DFT results

Task: estimate the r2SCAN + T-matrix and Boltzmann transport result for substitutional niobium on the magnesium site in MgO (Fm-3m) (neutral, 3 unpaired electrons) (remark: this method missed its lab check; leaves out scattering by the defect's spin or reorientation).
Answer: defect concentration for a 10% reduction in lattice thermal conductivity at 300 K 2.4e+19 per cm³ and defect concentration for a 50% reduction in lattice thermal conductivity at 300 K 4.3e+20 per cm³